Relaxed structures from a DFT study of these cases:
- Pt on Si's site with added H near the interface of Si3N4 on Si(001)
- Pt on Si's site near the interface of Si3N4 on Si(001)

They can include metastable forms and reference structures, such as a clean host or a free molecule. Learned potentials proposed many of the starting structures, and made any amorphous part.

A periodic cell (H18N72PtSi162, charge -1, net moment 3 μB), relaxed in r2SCAN:
253
Lattice="11.5491 0 0 0 11.5491 0 0.5542 0.4135 28.1478" pbc="T T T"
N 6.862 3.528 0.026
Si 6.565 8.948 0.039
N 11.403 5.026 0.089
N 6.56 10.636 0.12
H 0.12 5.984 0.285
N 4.04 3.932 0.463
N 4.161 0.224 0.57
Si 9.716 0.456 0.799
Si 9.923 4.556 0.977
Si 9.72 8.467 0.969
Si 2.482 3.459 1.144
Si 5.643 3.796 1.213
Si 2.552 11.519 1.236
Si 2.817 7.724 1.326
Si 5.649 11.413 1.41
Si 5.213 7.832 1.542
Si 9.968 2.367 2.22
Si 2.127 5.663 2.345
Si 9.77 6.388 2.374
Si 5.885 5.806 2.508
Si 9.632 10.203 2.483
Si 5.993 1.916 2.578
Si 2.167 9.638 2.575
Si 2.268 1.804 2.705
Si 5.716 9.677 2.927
Si 8.035 2.161 3.729
Si 0.186 6.053 3.701
Si 0.202 2.146 3.791
Si 7.872 6.048 3.771
Si 0.102 9.883 3.767
Si 3.967 5.769 3.89
Si 7.824 9.848 3.952
Si 4.146 1.929 4.058
Si 3.842 9.733 4.221
Si 0.182 4.108 5.114
Si 7.928 4.079 5.121
Si 0.17 7.924 5.141
Si 0.165 0.221 5.198
Si 7.892 0.267 5.23
Si 7.849 7.885 5.24
Si 4.046 3.926 5.306
Si 3.949 7.699 5.321
Si 4.004 0.12 5.497
Si 9.827 4.06 6.522
Si 9.809 7.856 6.545
Si 9.808 0.176 6.603
Si 2.062 4.029 6.57
Si 6.019 4.03 6.568
Si 2.021 7.844 6.618
Si 5.929 7.835 6.604
Si 2.012 0.199 6.694
Si 6.011 0.184 6.691
Si 9.81 2.149 7.919
Si 9.812 5.955 7.936
Si 9.804 9.759 7.947
Si 5.974 2.145 7.988
Si 2.038 2.151 7.993
Si 2.054 5.931 7.968
Si 5.966 5.93 7.968
Si 2.066 9.764 7.982
Si 5.969 9.752 7.981
Si 7.909 2.148 9.322
Si 4.006 2.153 9.305
Si 11.707 5.933 9.341
Si 4.007 5.951 9.299
Si 7.89 5.95 9.316
Si 7.887 9.731 9.34
Si 4.017 9.774 9.317
Si 11.682 2.15 9.354
Si 11.71 9.737 9.352
Si 4.014 0.185 10.608
Si 7.894 0.175 10.599
Si 11.707 0.168 10.621
Si 3.996 4.066 10.697
Si 7.88 4.068 10.716
Si 11.714 4.062 10.745
Si 4.013 7.844 10.71
Si 7.866 7.818 10.75
Si 11.729 7.816 10.757
Si 5.958 0.227 11.922
Si 2.089 0.21 11.957
Si 9.796 11.672 11.97
Si 2.107 4.066 12.111
Si 5.916 4.072 12.053
Si 9.795 4.066 12.094
Si 2.121 7.826 12.139
Si 5.912 7.823 12.119
Si 9.795 7.781 12.114
Si 5.86 2.118 13.319
Si 9.805 2.057 13.275
Si 2.079 9.864 13.333
Si 5.966 9.877 13.281
Si 2.167 2.092 13.364
Si 9.794 9.757 13.359
Si 2.151 5.917 13.611
Si 5.867 5.897 13.569
Si 9.8 5.913 13.599
Si 7.84 2.017 14.516
Si 11.738 2.022 14.58
Si 4.043 10.074 14.587
Si 7.857 9.743 14.677
Si 11.709 9.783 14.715
Pt 4.028 2.246 14.779
Si 7.804 5.839 14.92
Si 11.766 5.919 14.988
Si 4.025 5.899 15.139
Si 7.841 11.725 15.922
Si 4.119 8.242 15.954
Si 11.649 11.733 16.017
Si 4.012 0.347 16.11
Si 7.859 3.732 16.072
Si 11.73 3.782 16.094
Si 7.763 7.865 16.144
Si 11.845 7.978 16.245
Si 3.994 3.773 16.577
H 9.609 9.785 17.14
Si 9.683 0.68 17.273
Si 9.799 3.158 17.269
Si 9.739 8.295 17.301
Si 2.37 8.689 17.393
Si 6.012 11.699 17.384
Si 2.006 11.79 17.395
Si 5.897 8.539 17.459
Si 6.159 3.223 17.637
Si 1.826 3.317 17.733
N 6.077 10.133 18.191
N 2.109 10.249 18.266
N 1.63 1.642 18.483
N 6.279 1.551 18.455
N 2.775 7.444 18.557
N 5.661 7.378 18.739
H 6.37 6.648 18.763
N 9.813 3.998 18.871
N 6.663 4.341 18.949
N 1.338 4.535 18.949
H 11.584 7.187 18.913
H 6.822 10.094 18.897
N 4.026 5.108 19.447
Si 4.186 6.84 19.404
N 11.132 9.888 19.446
Si 9.928 11.155 19.39
Si 1.359 7.34 19.544
Si 9.825 8.71 19.608
Si 8.236 4.067 19.665
Si 11.337 4.249 19.755
Si 1.245 10.151 19.791
Si 0.786 1.368 20.041
N 8.751 10.075 20.121
N 10.672 0.866 20.226
Si 6.423 1.688 20.205
Si 5.384 4.307 20.183
Si 2.475 4.901 20.263
H 10.052 1.653 20.383
N 7.835 2.616 20.612
N 1.633 8.739 20.562
N 5.117 2.711 20.701
N 0.507 2.922 20.656
N 1.752 6.34 20.825
N 1.592 11.537 20.812
H 4.006 10.243 20.872
N 9.305 7.759 20.99
H 6.139 8.674 21.027
N 8.402 5.045 21.087
N 4.166 7.18 21.188
N 10.96 5.066 21.273
N 6.001 0.564 21.503
Si 2.588 7.73 21.531
H 6.524 5.798 21.605
Si 8.357 9.215 21.594
N 5.791 5.103 21.67
Si 9.603 6.147 21.679
N 6.629 9.217 21.737
N 3.094 4.379 21.816
N 3.996 10.396 21.883
Si 11.255 3.485 22.04
Si 8.307 3.584 21.988
Si 4.895 1.798 22.149
Si 4.293 5.707 22.207
Si 2.659 11.475 22.223
Si 5.709 10.574 22.284
N 3.181 1.576 22.363
N 9.792 2.774 22.382
H 11.601 8.748 22.463
Si 2.512 3.107 22.83
H 11.031 11.571 22.797
N 11.316 7.974 23.053
N 2.422 8.079 23.12
N 0.827 3.039 23.215
N 8.97 9.538 23.231
N 9.296 6.415 23.418
N 7.997 3.804 23.705
N 5.448 2.033 23.813
Si 9.824 8.083 23.826
N 2.107 10.84 23.807
N 10.899 11.522 23.808
N 8.229 0.941 23.856
Si 9.112 2.412 23.9
N 4.224 5.946 23.916
Si 1.113 7.431 23.933
N 6.059 10.822 23.998
N 1.362 5.788 24.092
H 4.443 7.922 24.239
Si 9.235 11.077 24.174
Si 2.677 9.249 24.316
Si 6.594 0.88 24.438
N 3.086 3.526 24.374
H 0.598 5.273 24.518
Si 8.396 5.322 24.473
Si 2.831 5.201 24.742
N 4.31 8.82 24.695
Si 11.99 2.741 24.836
Si 0.806 11.538 24.77
N 7.047 6.296 24.885
Si 5.499 5.636 25.015
N 10.283 2.507 25.072
Si 4.472 2.793 25.063
N 1.414 8.433 25.33
Si 5.566 9.769 25.282
N 1.298 1.484 25.532
N 10.104 8.393 25.553
N 5.244 4.135 25.79
N 11.951 4.082 25.9
N 8.817 10.834 25.853
N 9.117 4.881 26.009
N 11.893 10.713 26.145
N 6.584 1.006 26.185
Si 10.31 3.72 26.248
N 3.931 1.728 26.311
N 6.991 8.836 26.278
Si 11.67 9.035 26.261
Si 6.774 7.072 26.441
Si 8.826 9.222 26.351
N 2.818 5.335 26.485
N 4.759 10.577 26.52
N 5.199 6.515 26.57
Si 2.312 1.714 26.936
Si 5.044 0.632 26.997
H 4.046 10.034 26.989
Si 8.008 11.935 27.028
Si 4.446 5.059 27.069
Si 1.421 4.573 27.156
H 10.267 3.255 27.632
Si 8.587 5.08 27.678
N 7.796 6.58 27.687
Si 12.003 11.075 27.823
N 9.039 1.325 27.899
N 2.061 3.179 27.935
H 2.994 8.322 28.042
N 11.608 9.246 28.027
N 2.043 11.881 27.991
H 7.756 2.974 28.12
H 8.39 7.309 28.072
N 8.847 8.999 28.062

A periodic cell (H18N72PtSi162, charge -4), relaxed in r2SCAN:
253
Lattice="11.5491 0 0 0 11.5491 0 0.5542 0.4135 28.1478" pbc="T T T"
N 6.857 3.537 0.019
Si 6.564 8.952 0.045
N 11.392 5.033 0.083
N 6.553 10.639 0.113
H 0.136 5.973 0.321
N 4.039 3.928 0.459
N 4.157 0.227 0.561
Si 9.709 0.461 0.803
Si 9.918 4.563 0.986
Si 9.718 8.47 0.971
Si 2.48 3.463 1.151
Si 5.641 3.796 1.217
Si 2.549 11.519 1.236
Si 2.818 7.722 1.321
Si 5.641 11.414 1.411
Si 5.209 7.826 1.535
Si 9.968 2.373 2.221
Si 2.129 5.663 2.344
Si 9.771 6.395 2.376
Si 5.887 5.803 2.507
Si 9.632 10.21 2.475
Si 5.991 1.914 2.578
Si 2.165 9.633 2.565
Si 2.265 1.803 2.701
Si 5.71 9.672 2.916
Si 8.034 2.154 3.727
Si 0.186 6.043 3.699
Si 0.199 2.139 3.788
Si 7.874 6.039 3.768
Si 0.104 9.874 3.755
Si 3.967 5.766 3.891
Si 7.819 9.838 3.932
Si 4.142 1.921 4.055
Si 3.839 9.717 4.217
Si 0.187 4.099 5.117
Si 7.934 4.069 5.126
Si 0.176 7.918 5.134
Si 0.17 0.205 5.193
Si 7.892 0.248 5.22
Si 7.85 7.88 5.229
Si 4.047 3.918 5.31
Si 3.949 7.69 5.331
Si 4.006 0.105 5.492
Si 9.834 4.045 6.528
Si 9.811 7.848 6.523
Si 9.813 0.14 6.585
Si 2.063 4.011 6.58
Si 6.024 4.016 6.571
Si 2.016 7.827 6.624
Si 5.939 7.82 6.605
Si 2.014 0.175 6.694
Si 6.014 0.161 6.687
Si 9.817 2.106 7.89
Si 9.817 5.963 7.921
Si 9.809 9.732 7.936
Si 2.046 2.126 7.993
Si 5.979 2.12 7.984
Si 2.054 5.916 7.974
Si 5.975 5.916 7.972
Si 2.068 9.743 7.992
Si 5.978 9.732 7.986
Si 4.013 2.123 9.308
Si 7.931 2.108 9.298
Si 11.672 2.103 9.333
Si 4.011 5.928 9.301
Si 7.908 5.943 9.315
Si 11.698 5.927 9.337
Si 4.022 9.745 9.322
Si 7.902 9.701 9.341
Si 11.706 9.711 9.362
Si 4.022 11.701 10.611
Si 7.9 11.692 10.598
Si 11.714 11.685 10.637
Si 4.002 4.04 10.69
Si 7.921 4.036 10.668
Si 11.685 4.027 10.69
Si 4.02 7.817 10.722
Si 7.859 7.803 10.777
Si 11.752 7.795 10.785
Si 5.973 0.204 11.921
Si 2.094 0.178 11.965
Si 2.051 3.999 12.03
Si 5.982 4.022 11.97
Si 9.798 11.665 11.984
Si 9.803 4.037 12.094
Si 9.802 7.765 12.13
Si 2.153 7.788 12.183
Si 5.9 7.8 12.158
Si 9.808 2.043 13.316
Si 2.258 2.075 13.331
Si 5.783 2.109 13.269
Si 5.922 9.875 13.316
Si 9.797 9.747 13.374
Si 2.138 9.847 13.369
Si 5.888 5.803 13.518
Si 2.152 5.802 13.566
Si 9.811 5.891 13.614
Si 7.789 2.012 14.482
Si 11.797 2.006 14.551
Si 7.844 9.742 14.679
Si 11.734 9.772 14.714
Si 4.05 10.131 14.718
Pt 4.043 2.525 14.774
Si 4.037 4.961 14.769
Si 7.791 5.832 14.92
Si 11.796 5.898 14.989
Si 4.111 8.162 15.882
Si 7.812 11.737 15.918
Si 11.679 11.73 16.015
Si 3.999 0.54 16.055
Si 7.83 3.721 16.065
Si 11.766 3.76 16.094
Si 7.713 7.873 16.152
Si 0.34 7.971 16.252
Si 3.984 3.759 16.822
H 9.618 9.767 17.146
Si 9.684 0.681 17.242
Si 9.8 3.158 17.249
Si 9.737 8.27 17.263
Si 2.046 0.264 17.401
Si 5.803 8.601 17.432
Si 2.467 8.726 17.375
Si 5.957 11.744 17.372
Si 6.142 3.24 17.666
Si 1.837 3.307 17.777
N 6.036 10.184 18.193
N 2.14 10.278 18.289
N 1.597 1.637 18.517
N 6.303 1.564 18.478
N 2.799 7.49 18.592
H 6.385 6.74 18.761
N 5.667 7.459 18.776
H 6.823 10.145 18.849
N 9.815 4.003 18.875
H 11.59 7.216 18.924
N 6.678 4.364 18.977
N 1.334 4.545 18.983
Si 4.204 6.884 19.42
N 11.134 9.898 19.439
Si 9.924 11.159 19.358
N 4.039 5.156 19.501
Si 1.371 7.38 19.538
Si 9.835 8.706 19.575
Si 8.245 4.077 19.671
Si 11.334 4.255 19.762
Si 1.249 10.171 19.779
Si 0.752 1.365 20.047
N 8.751 10.068 20.097
N 10.64 0.853 20.25
Si 6.428 1.704 20.205
Si 5.399 4.336 20.196
Si 2.475 4.939 20.269
H 10.019 1.645 20.374
N 7.838 2.627 20.633
N 1.62 8.77 20.586
N 5.125 2.738 20.718
N 0.476 2.917 20.668
N 1.748 6.374 20.831
N 1.569 11.549 20.837
H 3.992 10.245 20.876
N 9.318 7.77 20.992
H 6.169 8.744 20.955
N 8.404 5.057 21.1
N 4.17 7.211 21.221
N 10.961 5.077 21.287
N 5.997 0.583 21.512
Si 2.586 7.754 21.533
H 6.515 5.827 21.635
Si 8.365 9.229 21.567
N 5.793 5.119 21.703
Si 9.604 6.159 21.678
N 6.634 9.238 21.72
N 3.077 4.402 21.83
N 3.991 10.412 21.885
Si 11.247 3.495 22.044
Si 8.301 3.599 21.996
Si 4.893 1.815 22.148
Si 4.285 5.729 22.209
Si 2.649 11.49 22.219
Si 5.708 10.589 22.272
N 3.179 1.59 22.371
N 9.785 2.793 22.404
H 11.598 8.702 22.398
Si 2.504 3.122 22.83
H 11.03 11.578 22.795
N 11.317 7.992 23.063
N 2.417 8.092 23.129
N 0.821 3.052 23.224
N 8.965 9.552 23.222
N 9.289 6.43 23.422
N 7.988 3.816 23.719
N 5.443 2.042 23.819
Si 9.818 8.1 23.816
N 2.108 10.853 23.816
N 10.895 11.533 23.806
N 8.224 0.952 23.861
Si 9.103 2.426 23.91
N 4.213 5.958 23.927
Si 1.11 7.447 23.938
N 6.057 10.827 23.994
N 1.355 5.804 24.107
H 4.437 7.932 24.231
Si 9.23 11.086 24.166
Si 2.674 9.262 24.32
Si 6.588 0.887 24.435
N 3.079 3.536 24.379
H 0.587 5.287 24.523
Si 8.393 5.335 24.475
Si 2.824 5.21 24.746
N 4.307 8.826 24.698
Si 11.982 2.749 24.84
Si 0.801 11.546 24.77
N 7.04 6.302 24.888
Si 5.492 5.643 25.017
N 10.276 2.512 25.083
Si 4.465 2.801 25.063
N 1.413 8.444 25.339
Si 5.566 9.775 25.276
N 1.292 1.492 25.534
N 10.1 8.403 25.547
N 5.239 4.141 25.791
N 8.809 10.839 25.846
N 11.946 4.087 25.907
N 9.117 4.893 26.011
N 11.883 10.724 26.145
N 6.579 1.012 26.182
N 3.926 1.732 26.307
Si 10.305 3.728 26.254
N 6.987 8.841 26.27
Si 11.664 9.046 26.261
Si 8.821 9.228 26.347
Si 6.768 7.08 26.442
N 2.814 5.342 26.49
N 4.754 10.584 26.511
N 5.194 6.52 26.574
Si 2.308 1.719 26.937
Si 5.04 0.637 26.995
H 4.054 10.036 26.994
Si 8.003 11.938 27.025
Si 4.443 5.062 27.072
Si 1.417 4.577 27.162
H 10.255 3.26 27.635
Si 8.587 5.089 27.682
N 7.796 6.589 27.681
Si 11.995 11.084 27.826
N 9.037 1.328 27.89
N 2.06 3.181 27.932
H 2.987 8.316 28.037
N 11.602 9.252 28.024
N 2.042 11.883 27.985
H 7.753 2.983 28.113
H 8.383 7.318 28.075
N 8.845 9.006 28.055

A periodic cell (H18N72PtSi162, charge +1, net moment 1 μB), relaxed in r2SCAN:
253
Lattice="11.5491 0 0 0 11.5491 0 0.5542 0.4135 28.1478" pbc="T T T"
N 6.866 3.534 0.029
N 11.412 5.035 0.079
Si 6.573 8.953 0.055
N 6.565 10.642 0.126
H 0.12 5.997 0.264
N 4.043 3.947 0.454
N 4.163 0.226 0.572
Si 9.723 0.461 0.801
Si 9.938 4.563 0.982
Si 9.731 8.467 0.976
Si 2.486 3.473 1.143
Si 5.644 3.808 1.214
Si 2.555 11.529 1.244
Si 2.819 7.737 1.343
Si 5.652 11.423 1.416
Si 5.217 7.842 1.558
Si 9.975 2.374 2.226
Si 2.13 5.675 2.359
Si 9.781 6.393 2.384
Si 5.89 5.814 2.517
Si 9.64 10.208 2.49
Si 5.995 1.928 2.582
Si 2.167 9.649 2.593
Si 2.271 1.82 2.709
Si 5.723 9.689 2.939
Si 8.039 2.174 3.734
Si 0.188 6.066 3.723
Si 0.205 2.157 3.803
Si 7.88 6.059 3.78
Si 0.1 9.891 3.791
Si 3.974 5.781 3.9
Si 7.832 9.859 3.965
Si 4.15 1.942 4.063
Si 3.848 9.745 4.233
Si 0.182 4.118 5.132
Si 7.932 4.091 5.131
Si 0.163 0.235 5.216
Si 7.895 0.283 5.24
Si 0.162 7.934 5.175
Si 4.051 3.937 5.314
Si 3.955 7.709 5.332
Si 7.854 7.894 5.255
Si 4.007 0.135 5.505
Si 9.824 4.076 6.542
Si 9.803 0.198 6.627
Si 2.068 4.042 6.578
Si 6.022 4.043 6.577
Si 5.935 7.849 6.619
Si 2.03 7.854 6.633
Si 9.794 7.87 6.591
Si 2.017 0.214 6.704
Si 6.013 0.201 6.701
Si 9.8 2.172 7.948
Si 2.044 2.167 8.002
Si 5.974 2.163 8
Si 2.064 5.938 7.981
Si 5.97 5.941 7.982
Si 9.8 5.955 7.983
Si 2.074 9.778 7.99
Si 5.97 9.77 7.992
Si 9.783 9.79 7.985
Si 4.008 2.171 9.32
Si 4.018 5.965 9.315
Si 4.024 9.792 9.329
Si 7.893 2.172 9.356
Si 11.689 2.172 9.361
Si 7.865 5.948 9.369
Si 11.723 5.946 9.36
Si 7.857 9.771 9.389
Si 11.716 9.75 9.352
Si 4.021 0.204 10.621
Si 11.705 0.184 10.608
Si 7.849 0.227 10.665
Si 4.007 4.08 10.719
Si 4.018 7.86 10.72
Si 7.84 4.06 10.793
Si 11.722 4.074 10.766
Si 7.858 7.837 10.775
Si 11.736 7.836 10.763
Si 2.089 0.229 11.944
Si 5.903 0.291 12.025
Si 9.803 11.673 11.959
Si 2.13 4.108 12.135
Si 9.802 4.073 12.108
Si 5.903 7.847 12.143
Si 9.801 7.793 12.113
Si 2.13 7.871 12.146
Si 5.861 4.063 12.17
Si 9.849 2.048 13.252
Si 2.165 2.109 13.333
Si 2.098 9.908 13.345
Si 5.977 9.896 13.306
Si 9.812 9.767 13.35
Si 5.784 2.13 13.552
Si 5.857 5.937 13.626
Si 9.799 5.927 13.594
Si 2.126 5.971 13.629
Si 7.905 1.982 14.513
Si 11.771 2.029 14.589
Si 4.06 10.247 14.588
Si 7.886 9.734 14.674
Si 11.723 9.808 14.708
Si 7.823 5.845 14.93
Si 11.746 5.958 14.998
Si 3.981 6.098 15.17
Pt 4.863 2.727 15.8
Si 7.904 11.696 15.932
Si 7.944 3.724 16.038
Si 4.131 8.406 15.969
Si 11.672 11.745 16.02
Si 11.683 3.808 16.066
Si 7.8 7.86 16.14
Si 4.126 0.505 16.196
Si 11.837 8.016 16.244
Si 3.772 4.295 17.241
H 9.6 9.812 17.154
Si 9.724 0.671 17.299
Si 9.813 3.132 17.294
Si 9.748 8.325 17.319
Si 2.014 0.31 17.404
Si 2.353 8.727 17.38
Si 6.111 11.61 17.436
Si 5.942 8.504 17.451
Si 6.352 2.998 17.616
Si 1.655 3.342 17.761
N 6.154 10.056 18.239
N 2.131 10.297 18.246
N 6.452 1.43 18.513
N 1.579 1.677 18.502
N 2.754 7.423 18.497
N 5.638 7.275 18.647
H 6.366 6.571 18.729
N 9.767 3.98 18.884
N 6.644 4.229 18.887
N 1.202 4.58 18.937
H 11.563 7.215 18.888
H 6.91 10.015 18.935
N 3.962 4.984 19.184
Si 4.156 6.806 19.326
Si 9.941 11.166 19.427
Si 1.342 7.346 19.508
N 11.147 9.9 19.452
Si 9.833 8.722 19.625
Si 8.204 4.043 19.687
Si 11.254 4.258 19.786
Si 1.263 10.17 19.781
Si 0.77 1.379 20.082
Si 5.347 4.182 20.091
N 8.761 10.084 20.139
Si 2.362 4.869 20.24
N 10.666 0.873 20.282
Si 6.471 1.62 20.253
H 10.038 1.641 20.496
N 1.673 8.739 20.509
N 5.09 2.607 20.639
N 7.819 2.621 20.663
N 0.505 2.953 20.67
N 1.726 6.337 20.788
N 1.603 11.543 20.808
H 4.045 10.282 20.855
N 9.299 7.763 20.988
H 6.155 8.657 21.029
N 8.371 5.056 21.087
N 4.138 7.086 21.09
N 10.928 5.078 21.292
H 6.507 5.708 21.439
N 6.029 0.525 21.535
N 5.737 5.053 21.514
Si 2.588 7.717 21.498
Si 8.366 9.215 21.616
N 3.097 4.347 21.726
Si 9.578 6.161 21.692
N 6.638 9.19 21.75
N 4.007 10.381 21.872
Si 8.304 3.6 22.018
Si 4.898 1.754 22.15
Si 11.253 3.503 22.069
Si 4.29 5.659 22.157
Si 2.667 11.455 22.228
Si 5.718 10.541 22.315
N 3.184 1.556 22.354
N 9.791 2.79 22.395
H 11.606 8.796 22.518
Si 2.518 3.086 22.807
H 11.039 11.572 22.803
N 11.325 7.973 23.04
N 2.444 8.067 23.088
N 0.839 3.037 23.214
N 8.986 9.539 23.238
N 9.302 6.42 23.424
N 7.994 3.814 23.722
N 5.459 2.018 23.8
Si 9.839 8.084 23.839
N 2.117 10.823 23.799
N 10.913 11.522 23.814
N 8.239 0.938 23.859
Si 9.111 2.412 23.917
N 4.257 5.919 23.856
Si 1.128 7.42 23.91
N 1.387 5.774 24.047
N 6.071 10.804 24.014
H 4.473 7.92 24.216
Si 9.25 11.079 24.188
N 3.118 3.526 24.325
Si 2.692 9.232 24.309
Si 6.604 0.867 24.444
H 0.632 5.264 24.501
Si 8.408 5.331 24.493
Si 2.852 5.192 24.715
N 4.326 8.811 24.68
Si 11.996 2.738 24.84
Si 0.824 11.534 24.774
N 7.059 6.306 24.882
Si 5.514 5.638 24.999
N 10.29 2.511 25.077
Si 4.486 2.788 25.052
N 1.425 8.418 25.308
Si 5.574 9.757 25.302
N 1.315 1.484 25.525
N 10.117 8.395 25.558
N 5.251 4.137 25.77
N 11.963 4.092 25.884
N 8.829 10.835 25.862
N 9.131 4.889 26.019
N 11.925 10.703 26.145
N 6.588 1.002 26.185
N 3.939 1.733 26.303
Si 10.325 3.729 26.254
N 6.994 8.839 26.287
Si 11.689 9.026 26.262
Si 6.775 7.076 26.442
Si 8.837 9.222 26.363
N 2.829 5.329 26.452
N 5.195 6.52 26.542
N 4.747 10.575 26.519
Si 2.322 1.72 26.94
Si 5.045 0.63 26.999
H 4.046 10.034 27.008
Si 8.015 11.939 27.036
Si 1.43 4.582 27.145
Si 4.453 5.06 27.054
H 10.297 3.262 27.637
Si 8.593 5.086 27.69
N 7.791 6.582 27.69
Si 12.013 11.074 27.826
N 9.047 1.335 27.9
N 2.07 3.19 27.929
N 11.618 9.243 28.028
N 2.05 11.89 27.997
H 7.761 2.98 28.128
H 8.378 7.314 28.082
H 2.993 8.33 28.058
N 8.854 8.998 28.071
